* Rb₂SnBr₃Cl₃ in Fmm2: PBE+D3 (remark: doubtful: it includes the strain energy of another functional's geometry) formation energy referenced to the Fm3̄m phases of Rb₂SnCl₆ and Rb₂SnBr₆ 6.243 meV/atom